Computed values

With MACE-MPA-0 (machine-learned potential), we obtain for Al3NPSb (Cm) (remark: doubtful: it relaxed to a cell whose proportions differ from the given one's by over 8%) a bulk modulus B0 of 82 GPa.
Calculations on Cu2InAlO4 (C2/m) with PBE yield a bulk modulus B0 of 139 GPa.
Calculations on Se5S4 (P1) with MACE-MPA-0+D3(BJ) (machine-learned potential) (remark: doubtful: it relaxed to a cell whose proportions differ from the given one's by over 8%) yield a bulk modulus B0 of 18 GPa.
Calculations on Fe2CoNi (P4/mmm) with MACE-MPA-0 (machine-learned potential) yield a bulk modulus B0 of 156 GPa.
Calculations on Li2AuP (P63/mmc) with PET-OMat-S (machine-learned potential) yield a bulk modulus B0 of 60 GPa.
Calculations on SnSi2GeO8 (P-1) with MACE-MPA-0 (machine-learned potential) yield a bulk modulus B0 of 233 GPa.
With rigid-ion Morse (force field), we obtain for Sc2MgZnAl2O8 (Imm2) a bulk modulus B0 of 187 GPa.
Calculations on SnPtSSe3 (Pm) with MACE-MPA-0+D3(BJ) (machine-learned potential) yield a bulk modulus B0 of 43 GPa.
Calculations on Pb2Sn4S3Se3 (Pm) with PET-OMat-S (machine-learned potential) yield a bulk modulus B0 of 36 GPa.
With PBEsol, we obtain for Ga3Al2As4Sb (R3m) a bulk modulus B0 of 65 GPa.
Calculations on Co2AgCu2 (C2/m) with MACE-MPA-0 (machine-learned potential) yield a bulk modulus B0 of 128 GPa.
Calculations on GaAl5As5P (Pm) with PET-OMAD-S (machine-learned potential) yield a bulk modulus B0 of 69 GPa.
Calculations on Ge3Sn2SiN8 (Pm) with PET-MAD-S 1.6 (machine-learned potential) yield a bulk modulus B0 of 137 GPa.
With MACE-MPA-0 (machine-learned potential), we obtain for Y3Ni2PdAl3 (P-6) a bulk modulus B0 of 79 GPa.
With r2SCAN, we obtain for Au3Y3Se4S2 (R3) a bulk modulus B0 of 49 GPa.
With MACE-MPA-0 (machine-learned potential), we obtain for InAlO3 (C2/m) a bulk modulus B0 of 141 GPa.
With MACE-MPA-0 (machine-learned potential), we obtain for PtPdCo2Si2Ge2 (Pm) a bulk modulus B0 of 161 GPa.
With LDA, we obtain for MgCd2Zn3Se6 (P31m) a bulk modulus B0 of 61 GPa.
With PBEsol, we obtain for Pt3CuAl4 (R3) a bulk modulus B0 of 182 GPa.
With r2SCAN, we obtain for SiGe5N8 (I-4) a bulk modulus B0 of 219 GPa.
With rigid-ion Morse (force field), we obtain for BaSrTiSnO6 (Pmmm) a bulk modulus B0 of 160 GPa.
Calculations on LaRhSb (P-62m) with MACE-MPA-0 (machine-learned potential) yield a bulk modulus B0 of 90 GPa.
Calculations on SnC3Si12 (P3m1) with PET-OMat-S (machine-learned potential) yield a bulk modulus B0 of 88 GPa.
With PET-OMAD-S (machine-learned potential), we obtain for Al5InP3As3 (P1) a bulk modulus B0 of 72 GPa.
With MACE-MPA-0 (machine-learned potential), we obtain for Sc3Al2N5 (Immm) a bulk modulus B0 of 218 GPa.
Calculations on ZrTaC2 (P4/mmm) with r2SCAN+D3(BJ)-ATM yield a bulk modulus B0 of 287 GPa.
Calculations on VCoNiSi3 (R3m) with PBEsol yield a bulk modulus B0 of 190 GPa.
With PET-OMat-S (machine-learned potential), we obtain for CrGeTe2 (Pnnm) a bulk modulus B0 of 47 GPa.
With MACE-MPA-0 (machine-learned potential), we obtain for Cd2Zn4S3TeSe2 (Cm) a bulk modulus B0 of 50 GPa.
Calculations on TiWMoReS8 (Pmm2) with GFN1-xTB (tight binding) (remark: doubtful: it relaxed to a cell whose proportions differ from the given one's by over 8%) yield a bulk modulus B0 of 54 GPa.
Calculations on Hg3ZnS2Te2 (Cm) with Stillinger-Weber (force field) yield a bulk modulus B0 of 61 GPa.
With PET-OMAD-S (machine-learned potential), we obtain for Sn3GeSi8 (C2) a bulk modulus B0 of 69 GPa.